1. B2 CoAl (space group Pm-3m): RPBE density of electronic states g(E) within roughly 0.2 eV on either side of the Fermi level 0.426 states/eV per atom
2. galena (PbS) (space group Fm-3m): DFT (PBE) density 7.357 g/cc, mean nearest-neighbour (NN) spacing 3.000 angstrom, a-axis length 6.000 angstrom, Pb-site bond length averaged over the 6 nearest neighbours 3.000 angstrom; vs measured: density 7.5 g/cm³ (300 K), a = 5.936 Å (galena)